1. cubic spinel Mn₃O₄: DFT (PBEsol) lattice constant a 8.372 Å, density 5.180 g/cm³, mean distance to the nearest neighbour 1.987 Å; vs measured: a = 8.7 Å (γ, cubic); Mn3O4 (hausmannite, I41/amd): density = 4.7 g/cm³
2. NiY₃B₅C₂ in No. 63: DFT (PBE) largest spin moment on one atom 0.000 μB
3. intermetallic CaYb in No. 59: DFT (PBEsol) shear modulus (Hill average) 8.14 GPa, Young's modulus (Hill average) 21.00 GPa
4. AgH₄GaO₄ in No. 10, at 3 gigapascals: DFT-LDA calculated smallest direct gap 1.066 eV
5. Th₂N₂Se in No. 139, keeping the Th₂N₂Te lattice: r2SCAN meta-GGA lowest optical phonon at the zone centre (negative if imaginary) -27.38 cm⁻¹, mean electronic relative permittivity 7.508, long-wavelength refractive index (mean over directions) 2.740
6. Ga₂InBSb₄ in No. 25: PET-OMat-S (machine-learned potential) bulk modulus 50 GPa
7. CdZnSn₄O₁₀ (cadmium zinc tin oxide) in No. 38, under biaxial strain of +2% in the (010) plane, other dimensions fixed: HSE06@PBE calculated band gap 2.14 eV
8. GaS (gallium sulfide), atomically thin sheet, +6% in-plane uniaxial strain perpendicular to the shortest lattice vector: DFT (PBE) (remark: without LO-TO splitting) highest zone-center phonon frequency 341 cm-1
9. Zn₃Be₂S₃Se₂ in No. 160: DFT (PBEsol) lattice constant a 3.720 Å, lattice constant c 46.01 Å, density 4.231 g/cm³, mean distance to the nearest neighbour 2.261 Å, shortest distance from S to its first shell of neighbours 2.228 Å, longest distance from S to its first shell of neighbours 2.319 Å
10. intermetallic Y₁₁Fe₄In₉ in No. 65: DFT (PBE) formation energy -0.36 eV/atom
11. zircon VLuO₄, +4.5% [001] uniaxial strain: r2SCAN meta-GGA lowest optical phonon at the zone centre (negative if imaginary) 87.95 cm⁻¹
12. LaPrCl6 in P-6: DFT-LDA largest spin moment on one atom 2.159 μB